{"compound": "Sc2ZrN3", "space_group": "Immm", "method": "DFT-r2SCAN", "remark": "100% if the elements aren't told apart", "share of the equilibrium shape on its main form of face [%]": 67}
{"compound": "Hf5Sc5Ge6", "space_group": "Amm2", "method": "r2SCAN+rVV10", "remark": "36% if the elements aren't told apart", "share of the equilibrium shape on its main form of face [%]": 25}
{"compound": "Co4ThLa", "space_group": "Pmmm", "method": "DFT-r2SCAN", "remark": "78% if the elements aren't told apart", "share of the equilibrium shape on its main form of face [%]": 52}
{"compound": "AlIrZr", "space_group": "Amm2", "method": "DFT-r2SCAN", "remark": "35% if the elements aren't told apart", "share of the equilibrium shape on its main form of face [%]": 19}
{"compound": "Th4Si3S", "space_group": "I4/mmm", "method": "r2SCAN+rVV10", "remark": "92% if the elements aren't told apart", "share of the equilibrium shape on its main form of face [%]": 64}
{"compound": "ZnPt3Sc4", "space_group": "R-3m", "method": "DFT-r2SCAN", "remark": "54% if the elements aren't told apart", "share of the equilibrium shape on its main form of face [%]": 30}
{"compound": "Ti2Mn3Ge", "space_group": "R-3m", "method": "DFT-r2SCAN", "remark": "61% if the elements aren't told apart", "share of the equilibrium shape on its main form of face [%]": 42}
{"compound": "In2BiTe3", "space_group": "Immm", "method": "r2SCAN+rVV10", "remark": "37% if the elements aren't told apart", "share of the equilibrium shape on its main form of face [%]": 27}
{"compound": "AlCu3Ti", "space_group": "R-3m", "method": "DFT-r2SCAN", "remark": "67% if the elements aren't told apart", "share of the equilibrium shape on its main form of face [%]": 35}
{"compound": "MgZn2Te3", "space_group": "Cc", "method": "r2SCAN+rVV10", "share of the equilibrium shape on its main form of face [%]": 33, "sphericity of the equilibrium shape": 0.905}
{"compound": "Co3Mn5", "space_group": "Cmmm", "method": "r2SCAN+rVV10", "remark": "44% if the elements aren't told apart", "share of the equilibrium shape on its main form of face [%]": 28}
{"compound": "MoVZr", "space_group": "Imma", "method": "DFT-r2SCAN", "remark": "64% if the elements aren't told apart", "share of the equilibrium shape on its main form of face [%]": 28.9}
{"compound": "Y4GeSe3", "space_group": "I4/mmm", "method": "DFT-r2SCAN", "remark": "98% if the elements aren't told apart", "share of the equilibrium shape on its main form of face [%]": 66}
{"compound": "TaSc4N5", "space_group": "Immm", "method": "DFT-r2SCAN", "remark": "100% if the elements aren't told apart", "share of the equilibrium shape on its main form of face [%]": 66}
{"compound": "Hf5BN4", "space_group": "I4/m", "method": "DFT-r2SCAN", "remark": "92% if the elements aren't told apart", "share of the equilibrium shape on its main form of face [%]": 58}
{"compound": "HgPm2Se", "space_group": "P4/mmm", "method": "DFT-r2SCAN", "remark": "83% if the elements aren't told apart", "share of the equilibrium shape on its main form of face [%]": 56}
{"compound": "Mo7Ta", "space_group": "Immm", "method": "DFT-r2SCAN", "remark": "56% if the elements aren't told apart", "share of the equilibrium shape on its main form of face [%]": 27.3}
{"compound": "Sn2Pd13", "space_group": "P-1", "method": "r2SCAN+rVV10", "remark": "64% if the elements aren't told apart", "share of the equilibrium shape on its main form of face [%]": 17}
{"compound": "HgLa5Te4", "space_group": "I4/m", "method": "r2SCAN+rVV10", "remark": "89% if the elements aren't told apart", "share of the equilibrium shape on its main form of face [%]": 56}
{"compound": "Ru7IrO16", "space_group": "Immm", "method": "DFT-r2SCAN", "remark": "52% if the elements aren't told apart", "share of the equilibrium shape on its main form of face [%]": 45.2}
{"compound": "MgHf2N3", "space_group": "Pnma", "method": "DFT-r2SCAN", "remark": "87% if the elements aren't told apart", "share of the equilibrium shape on its main form of face [%]": 53}
{"compound": "Th4Y", "space_group": "Immm", "method": "DFT-r2SCAN", "remark": "55% if the elements aren't told apart", "share of the equilibrium shape on its main form of face [%]": 31}
{"compound": "Sc5Bi4Te", "space_group": "I4/m", "method": "DFT-PBEsol", "remark": "100% if the elements aren't told apart", "share of the equilibrium shape on its main form of face [%]": 67}
{"compound": "Y5Gd3O12", "space_group": "P1", "method": "DFT-r2SCAN", "share of the equilibrium shape on its main form of face [%]": 24}